Simulation summary

Task: estimate the LC-ωPBE-D3(BJ)/SMD//B3LYP-D4 result for the cleavage of the Si–N bond by aqueous OH⁻ in the Si(CH₃)(OH)₂-NHSiH₃ cluster model of SiCN (3 further explicit waters, etchant at 1 mol/L, associative path) (remark: this method missed its lab check).
Answer: ΔG(separated reactants → reactant complex) at 25 °C 14.2 kJ/mol, G_rel of the 1st TS (forming Si–O bond, 25 °C, zero at separated reactants) 59.2 kJ/mol, Gibbs free energy of the intermediate (adduct) relative to the separated reactants at 25 °C 44.3 kJ/mol, G_rel of transition state 2 (H transfer and Si–N bond rupture, 25 °C, zero at the isolated reactants) 71.9 kJ/mol and Gibbs free energy of the product complex relative to the separated reactants at 25 °C -29.6 kJ/mol